At the r²SCAN+rVV10 with HSE06 band edges level, tetragonal MgF2(110) on top of rhombohedral ZnPtF6(11-20), lattice match 3 shows a valence offset (film less substrate) of -0.797 eV and a conduction offset (film less substrate) of 4.57 eV.
According to r²SCAN+rVV10 with HSE06 band edges, cubic ZnSe(110) on top of cubic Ba2MgWO6(100), lattice match 3 has a valence offset (film less substrate) of 0.893 eV and a conduction offset (film less substrate) of -1.05 eV.
At the r²SCAN+rVV10 with HSE06 band edges level, rhombohedral Al2O3(11-23) on top of tetragonal ZrO2(001) shows a valence offset (film less substrate) of 0.661 eV and a conduction offset (film less substrate) of 3.17 eV.
According to r²SCAN+rVV10 with HSE06 band edges, cubic NaBr(100) on top of cubic Ge(100) has a valence offset (film less substrate) of -3.31 eV and a conduction offset (film less substrate) of 1.36 eV.
At the r²SCAN+rVV10 with HSE06 band edges level, rhombohedral AlF3(01-12) on top of wolframite-type NiWO4(010) shows a valence offset (film less substrate) of -5.84 eV and a conduction offset (film less substrate) of 1.02 eV.
At the r²SCAN+rVV10 with HSE06 band edges level, cubic GaSb(110) on top of C-type Dy2O3(110) (remark: 4f levels left out) shows a valence offset (film less substrate) of 2.64 eV and a conduction offset (film less substrate) of -2.23 eV.
According to r²SCAN+rVV10 with HSE06 band edges, cubic GaP(110) on top of monoclinic Ga2Se3(010) has a valence offset (film less substrate) of 0.576 eV and a conduction offset (film less substrate) of 0.733 eV.
According to r²SCAN+rVV10 with HSE06 band edges, Fd-3m Si(111) on I-42d SiO2(101) has a valence offset (film less substrate) of 4.22 eV and a conduction offset (film less substrate) of -2.49 eV. When the interface of Si with SiO2 (amorphous) is measured, the valence band offset is 4.7 eV (in size, film, (100) face, conventionally prepared thermal oxide). When the interface of SiO2 with Si is measured, the conduction band offset is 3.1 eV (SiO2's edge is the higher, amorphous gate oxide on Si).
According to r²SCAN+rVV10 with HSE06 band edges, cubic CuCl(100) on top of stannite Ag2ZnSnS4(001) has a valence offset (film less substrate) of 0.558 eV and a conduction offset (film less substrate) of 1.60 eV.
At the r²SCAN+rVV10 with HSE06 band edges level, rhombohedral CdCl2(0001) on top of trigonal CaZn2P2(0001) shows a valence offset (film less substrate) of -4.34 eV and a conduction offset (film less substrate) of -0.972 eV.
At the r²SCAN+rVV10 with HSE06 band edges level, cubic MgAl2O4(100) on top of L-Mg2NF(001) shows a valence offset (film less substrate) of -2.52 eV and a conduction offset (film less substrate) of 1.08 eV.
At the r²SCAN+rVV10 with HSE06 band edges level, cubic BaF2(111) on top of trigonal TiS2(0001) shows a valence offset (film less substrate) of -2.77 eV and a conduction offset (film less substrate) of 5.45 eV.